DFT results

Experimentally, TiCo (Pm-3m) has a band gap of 0 eV (a metal, no gap). r2SCAN meta-GGA gives TiCo (space group Pnma) a calculated band gap of 0.00 eV.

HSE06 hybrid DFT predicts that BaAl2O4 (space group P6322) (+2.4% uniaxial strain along [0001], other dimensions held) has a mean distance to the nearest neighbour of 1.925 Å, a shortest distance from Ba to its first shell of neighbours of 2.937 Å and a longest distance from Ba to its first shell of neighbours of 3.008 Å.

HSE06 hybrid DFT gives Cd2Be3Se5 (space group I-4m2) a mean electron mass of 0.18 m_e.

SOGGA predicts that Ir2CoPdSi2 (space group P3m1) (-3% biaxial strain in the (0001) plane) has a net moment of 0.12 μB/atom.